DFT results

At the r2SCAN molecular dynamics level, one impact of a neutral 25 eV Ar atom on HfO<sub>2</sub>(-111) (monoclinic, clean surface) (incident along the normal, aimed at a point 0.1 Å from the middle of the widest gap between the top atoms, on a line that passes 0.30 Å from O 2.0 Å below the top and 1.78 Å from Hf 1.5 Å below the top, slab at 0 K, depths below the host's highest atom, negative above it) (remark: one trajectory, not a mean) shows a potential energy change at 154.3 fs of 10.44 eV.